Calculated properties

We ran DFT (PBEsol) on K2SnF6 in Fm-3m and found that its modulus of rigidity (Hill average) is 6.81 GPa, its aggregate Young's modulus Y (VRH) is 18.04 GPa, its elastic stiffness constant C11 is 26.50 GPa, its elastic stiffness constant C12 is 12.37 GPa and its elastic stiffness constant C44 is 6.65 GPa.
We ran DFT (PBEsol) on MgZnO2 in I41/amd and found that its electron effective mass is 0.27 mₑ.